Simulation summary

GW (G₀W₀@PBE) run on Al₄TeSeS₂ (P3m1, No. 156) finished: calculated smallest direct gap = 2.208 eV